{"formula": "KF", "sg": "Pm-3m", "xc": "r2SCAN+rVV10", "static dielectric constant κ": 8, "experiment": "KF (Fm-3m): static permittivity = 5.46"}
{"formula": "BiPSeS3", "sg": "No. 2", "xc": "r2SCAN+D4", "magnetization M [μ_B/atom]": 0.0}
{"formula": "SrKP", "sg": "No. 189", "xc": "HSE06 hybrid DFT", "calculated minimum direct band gap [eV]": 1.50}
{"formula": "Hg3Nb2O2F8", "sg": "P1", "xc": "r2SCAN+rVV10 with independent particles and HSE06's gap, at 589 nm", "double refraction at 589 nm (if that is longer than the direct-gap wavelength)": 1.227, "n at 589 nm (for ħω < direct Eg)": 2.36}